DFT results

| Formula | Symmetry | System | Method | Remark | Result |
|---|---|---|---|---|---|
| wurtzite AlN co-doped with B (16.7% of cation sites) and Gd (16.7% of cation sites) | - | no applied stress, one SQS realization with cell contents Al32B8Gd8N48 | HSE06 hybrid DFT | - | static permittivity perpendicular to c (at fixed strain) 10.86; static permittivity along c (at fixed strain) 13.14 |
| O-site N dopant in amorphous InGaZnO (In/Ga/Zn = 1/3/2) | - | at an O site with original Ga–O bond lengths of 1.85, 1.87 and 1.89 Å | HSE06 (relaxed in HSE06) | a learned potential made the glass; not checked against measurements, and a related check on crystals missed; one site in one model | reaction energy of filling the O vacancy (negative if favourable) (from ½N2, charge +2 when empty and -1 when filled, Fermi level at the conduction band minimum) -1.08 eV |
| hexagonal La2O3 | P-3m1, no. 164 | vacancy on the lanthanum sublattice, charge 0, spin 1/2, about C1 symmetry, nucleus: La with 8 O at 2.32 to 2.91 Å, 2.84 Å from the atom with the most spin | PBEsol on HSE06 geometries | a lower, rearranged state exists; the state is in doubt | net spin on the atom (in its Voronoi cell) 0.001 electrons |
| AlMe2Cl adsorbed on Ir(111), with a quarter layer of O in fcc hollows (2×2) | - | coverage 0.98 per nm², intact | rev-vdW-DF2 | not checked against measurements; counts from the monomer, though the vapour can be largely dimers; at best metastable, as a reacted form is lower in r2SCAN+rVV10 | adsorption energy (negative if bound) -1.89 eV |